Simulation summary

a-InGaZnO4 obtained at a quenching rate of 3 K ps⁻¹, O atom (bonded to 1 In, 1 Ga and 1 Zn; 2.98 Å from the defect) at an O vacancy (charge 0; the missing O was bonded to 1 In, 1 Ga and 2 Zn; nearest metals Ga at 1.6 Å, Zn at 1.9 Å, Zn at 2.5 Å, In at 2.5 Å and Ga at 3.5 Å) / LAK on r2SCAN geometries (remark: such values missed their lab check; a learned potential made the glass) / quadrupole coupling C_Q of ¹⁷O: 4.59 MHz